DFT results

Crystal  Space group  Functional  K0 [GPa]
ordered In0.8Ga0.2Te  Cmcm  r2SCAN+rVV10  23
Cs2DyLuSe2S2  Pm  r2SCAN+rVV10  45